DFT results

HSE06@PBE gives Li2TaNbO6 (C2) (-1% biaxial strain in the (100) plane) a calculated direct band gap of 5.660 eV.
HSEsol predicts that a sheet of GaHO2 (on the lattice of AuHO2) has a calculated direct band gap of 3.842 eV.
WC gives CdMgTe2 (R3m) a calculated direct band gap of 1.111 eV.
PBE predicts that Al3Ga5N8 (Cm) ([001] axis strained uniaxially by -2%) has a calculated direct band gap of 2.690 eV.